DFT results

At the WC level, vanadium tungsten oxide (V3WO8) in Immm (remark: doubtful: it includes the strain energy of another functional's geometry) shows a mixing energy relative to VO2 and WO2 in the P42/mnm structure of -33.28 meV per atom.
According to r2SCAN-L, VW3O8 in Immm (remark: doubtful: it includes the strain energy of another functional's geometry) has a mixing energy relative to VO2 and WO2 in the P42/mnm structure of -46.12 meV per atom.